Computed values

- TiV2Co9 in #123, neutral Va_Ti, 48-atom cell, from the pure elements: DFT (r2SCAN) (remark: doubtful) formation energy E_f 0.36 eV
- In2CuAu3Sn3 in #156, neutral V_In (4-fold site), 36-atom cell, from the pure elements: hybrid DFT (HSE06) (remark: doubtful: it includes the strain energy of another functional's geometry) formation energy E_f 0.85 eV
- Rh3Pt13 in #38, neutral V_Pt (site 2 of 7), 32-atom cell, Rh-rich: PET-OMAD-S (machine-learned potential) formation energy E_f 1.15 eV
- Pd5SnSi in #123, neutral V_Sn, 28-atom cell, from the pure elements: PET-OMat-S (machine-learned potential) formation energy E_f 2.88 eV
- Ba4Ga in #87, neutral H_i, 25-atom cell, Ga-rich: DFT (PBEsol) formation energy E_f -0.61 eV
- Sr2Zn3InAl4 in #115, neutral V_Zn (4-fold site), 30-atom cell, from the pure elements: DFT (PBEsol) formation energy E_f 1.22 eV
- PtPd3In4 in #166, neutral H_i, 32-atom cell, from the pure elements: r2SCAN+SOC (remark: doubtful: it includes the strain energy of another functional's geometry) formation energy E_f 0.78 eV
- Ge3C2 in #119, neutral V_Ge (site 4 of 4), 50-atom cell, Ge-rich: SevenNet-0 (machine-learned potential) (remark: doubtful: it relaxed to a cell whose proportions differ from the given one's by over 8%) formation energy E_f -0.29 eV
- Zr4AlAs in #124, neutral V_Zr, 24-atom cell, from the pure elements: PET-OMAD-S (machine-learned potential) formation energy E_f 2.99 eV
- Nb2PtSi2 in #12, neutral V_Pt, 30-atom cell, from the pure elements: r2SCAN+rVV10 formation energy E_f 1.77 eV
- Ba2NiCu in R3m, neutral Cu-on-Ni antisite, 28-atom cell, from the pure elements: DFT (PBEsol) formation energy E_f -0.07 eV
- Hf2ZrTiSe8 in P1, neutral Se vacancy (site 6 of 8), 24-atom cell, from the pure elements: HSE06+D3(BJ) (remark: doubtful: it includes the strain energy of another functional's geometry) formation energy E_f 3.42 eV
- InSb2O4Br in #123, neutral Sb_In, 32-atom cell, from the pure elements: PBEsol+D3(BJ) (remark: doubtful: it includes the strain energy of another functional's geometry) formation energy E_f 1.69 eV
- BaAl2Ti2O8 in #147, neutral V_Ti, 26-atom cell, from the pure elements: DFT (PBEsol) formation energy E_f 16.23 eV
- CdSb2 in I4122, neutral Sb-on-Cd antisite, 24-atom cell, Cd-rich: DFT (PBEsol) formation energy E_f 1.09 eV
- Fr4TlF5 in #79, neutral V_F (5-fold site), 40-atom cell, from the pure elements: hybrid DFT (HSE06) formation energy E_f 5.04 eV
- Sc3CoAu2 in #123, neutral Sc_Co, 24-atom cell, from the pure elements: PET-OMat-S (machine-learned potential) formation energy E_f 1.82 eV
- Y9Al3N2 in #164, neutral Al_N, 28-atom cell, from the pure elements: DFT (PBEsol) formation energy E_f 7.53 eV
- FePt2Ni5 in Cmmm, neutral Ni vacancy (site 2 of 3), 32-atom cell, from the pure elements: PET-OMat-S (machine-learned potential) formation energy E_f 1.47 eV
- La4AsTe7 in #115, neutral V_Te (site 3 of 5), 24-atom cell, from the pure elements: DFT (r2SCAN) (remark: doubtful) formation energy E_f 0.12 eV
- ScHf2NiCu2Al3 in #38, neutral V_Cu, 36-atom cell, from the pure elements: hybrid DFT (HSE06) (remark: doubtful: it includes the strain energy of another functional's geometry) formation energy E_f 1.64 eV
- TiCu7Al5 in #5, neutral V_Cu (site 3 of 3), 26-atom cell, from the pure elements: DFT (r2SCAN) formation energy E_f 1.29 eV
- MgPd7As2Te2 in I4/mmm, neutral Te-on-Pd antisite (6-fold site), 24-atom cell, from the pure elements: AM05 (remark: doubtful: it includes the strain energy of another functional's geometry) formation energy E_f 1.60 eV
- YSc2InN in #123, neutral V_In, 30-atom cell, from the pure elements: DFT (r2SCAN) formation energy E_f 4.12 eV
- SrNb6Sn6 in #191, neutral Sr_Sn (site 3 of 3), 26-atom cell, from the pure elements: rSCAN (remark: doubtful: it includes the strain energy of another functional's geometry) formation energy E_f 1.11 eV
- HfZrSe2Te2 in #164, neutral Hf_Zr, 48-atom cell, from the pure elements: PET-OMat-S (machine-learned potential) (remark: doubtful: it includes the strain energy of another functional's geometry) formation energy E_f 0.10 eV
- C14 Laves phase ScTc2 in #194, neutral V_Tc (6-fold site), 36-atom cell, Sc-rich: r2SCAN+SOC (remark: doubtful: it includes the strain energy of another functional's geometry) formation energy E_f 2.34 eV
- MgSc4ZnO8 in #160, neutral V_O (next to 3 Sc and 1 Zn), 28-atom cell, from the pure elements: hybrid DFT (HSE06) formation energy E_f 6.03 eV
- In4GaAl2N7 in #8, neutral Ga_In (site 3 of 4), 28-atom cell, from the pure elements: DFT (r2SCAN) formation energy E_f -1.03 eV
- MgLaSn in #129, neutral Mg_Sn, 24-atom cell, from the pure elements: SevenNet-0 (machine-learned potential) formation energy E_f 1.84 eV
- NaCu2H2Se2O10 in #12, neutral V_O (site 2 of 4), 34-atom cell, from the pure elements: SevenNet-0+D3(BJ) (machine-learned potential) formation energy E_f 0.22 eV
- Na3Ca3InP4 in P63mc, neutral P vacancy (4-fold site), 44-atom cell, from the pure elements: r2SCAN+D4 formation energy E_f 3.47 eV